Within r2SCAN, monoclinic BaAg2PdF6 [C2/m, no. 12] is found to have an electron density of states mass of 6.4 m_e, an effective density of conduction states at 300 K of 4.1e+20 per cm³, a distance to the next conduction band of 2.06 eV, a hole mass of 5.1 m_e, a hole density of states mass of 7.8 m_e and an effective density of valence states at 300 K of 5.5e+20 per cm³.

Within r2SCAN, tetragonal SrAgHg2F8 [I-4m2, no. 119] is found to have an electron density of states mass of 10 m_e, an effective density of conduction states at 300 K of 8.4e+20 per cm³, a distance to the next conduction band of its spin of 2.87 eV, a distance to the conduction bottom of the other spin of 2.10 eV, a hole mass of 43 m_e and a hole density of states mass of 14 m_e.

tetragonal Rb3Np2O5F2 [I4/mmm, no. 139] was studied in r2SCAN, where its electron density of states mass equals 4.2 m_e, its effective density of conduction states at 300 K equals 2.2e+20 per cm³, its distance to the next conduction band of its spin equals 0.00 eV, its distance to the conduction bottom of the other spin equals 0.62 eV, its hole mass equals 8.5 m_e and its hole density of states mass equals 6.5 m_e.

Within r²SCAN+rVV10, C3H3Cu3I3N3 [Pnma] is found to have an electron density of states mass of 6.0 m_e, an effective density of conduction states at 300 K of 3.7e+20 per cm³, a distance to the next conduction band of 0.00 eV, a hole mass of 3.3 m_e, a hole density of states mass of 4.6 m_e and an effective density of valence states at 300 K of 2.5e+20 per cm³.

Within r2SCAN, orthorhombic calcium sulfate [Pmn21, no. 31] is found to have an electron density of states mass of 0.51 m_e, an effective density of conduction states at 300 K of 9.2e+18 per cm³, a distance to the next conduction band of 1.03 eV, a hole mass of 3.5 m_e, a hole density of states mass of 4.7 m_e and an effective density of valence states at 300 K of 2.5e+20 per cm³.

double perovskite Ba2ScTaO6 [Fm-3m, no. 225] was studied in r2SCAN, where its electron density of states mass equals 2.2 m_e, its effective density of conduction states at 300 K equals 7.9e+19 per cm³, its distance to the next conduction band equals 0.00 eV, its hole mass equals 2.1 m_e, its hole density of states mass equals 7.0 m_e and its effective density of valence states at 300 K equals 4.6e+20 per cm³.

monoclinic KFe2PdCl8 [C2/m, no. 12] was studied in r²SCAN+U+rVV10, where its electron density of states mass equals 16 m_e, its effective density of conduction states at 300 K equals 1.7e+21 per cm³, its distance to the next conduction band of its spin equals 0.00 eV, its hole mass equals 3.8 m_e, its hole density of states mass equals 7.4 m_e and its effective density of valence states at 300 K equals 5e+20 per cm³.

RbMgInCl6 [P312] was studied in r²SCAN+rVV10, where its electron density of states mass equals 0.82 m_e, its effective density of conduction states at 300 K equals 1.9e+19 per cm³, its distance to the next conduction band equals 2.35 eV, its hole mass equals 6.7 m_e, its hole density of states mass equals 22 m_e and its effective density of valence states at 300 K equals 2.5e+21 per cm³.

Within r2SCAN, orthorhombic Ca2HfH8 [Imm2, no. 44] is found to have an electron density of states mass of 1.5 m_e, an effective density of conduction states at 300 K of 4.7e+19 per cm³, a distance to the next conduction band of 1.24 eV, a hole mass of 0.99 m_e, a hole density of states mass of 3.8 m_e and an effective density of valence states at 300 K of 1.8e+20 per cm³.

Mg2Ga2SeS4 [P-3m1] was studied in r²SCAN+rVV10, where its electron density of states mass equals 0.24 m_e, its effective density of conduction states at 300 K equals 2.9e+18 per cm³, its distance to the next conduction band equals 0.29 eV, its hole mass equals 1.2 m_e, its hole density of states mass equals 2.8 m_e and its effective density of valence states at 300 K equals 1.2e+20 per cm³.

Within r2SCAN, AgBi2O4 [P4/ncc] is found to have an electron density of states mass of 6.6 m_e, an effective density of conduction states at 300 K of 4.3e+20 per cm³, a distance to the next conduction band of its spin of 0.00 eV, a hole mass of 5.0 m_e, a hole density of states mass of 6.1 m_e and an effective density of valence states at 300 K of 3.8e+20 per cm³.

tetragonal Na3I2Br [I4/mmm, no. 139] was studied in r²SCAN+rVV10, where its electron density of states mass equals 0.30 m_e, its effective density of conduction states at 300 K equals 4.2e+18 per cm³, its distance to the next conduction band equals 1.34 eV, its hole mass equals 1.7 m_e, its hole density of states mass equals 4.4 m_e and its effective density of valence states at 300 K equals 2.3e+20 per cm³.

Na2PdO2 [Cmc21] was studied in r2SCAN, where its electron density of states mass equals 7.8 m_e, its effective density of conduction states at 300 K equals 5.5e+20 per cm³, its distance to the next conduction band equals 0.00 eV, its hole mass equals 3.5 m_e, its hole density of states mass equals 6.9 m_e and its effective density of valence states at 300 K equals 4.5e+20 per cm³.

Within r²SCAN+rVV10, triclinic C26H20N2S6 [P-1, no. 2] is found to have an electron density of states mass of 8.1 m_e, an effective density of conduction states at 300 K of 5.8e+20 per cm³, a distance to the next conduction band of 1.59 eV, a hole mass of 3.4 m_e, a hole density of states mass of 4.9 m_e and an effective density of valence states at 300 K of 2.7e+20 per cm³.

Within r²SCAN+rVV10, monoclinic C2H8Cl3MnN [P21/c, no. 14] is found to have an electron density of states mass of 19 m_e, an effective density of conduction states at 300 K of 2.1e+21 per cm³, a distance to the next conduction band of its spin of 0.00 eV, a hole mass of 23 m_e, a hole density of states mass of 13 m_e and an effective density of valence states at 300 K of 1.2e+21 per cm³.

Within r2SCAN, monoclinic Ag2NbO2(PO4) [C2/m, no. 12] is found to have an electron density of states mass of 0.70 m_e, an effective density of conduction states at 300 K of 1.5e+19 per cm³, a distance to the next conduction band of 0.40 eV, a hole mass of 11 m_e, a hole density of states mass of 15 m_e and an effective density of valence states at 300 K of 1.5e+21 per cm³.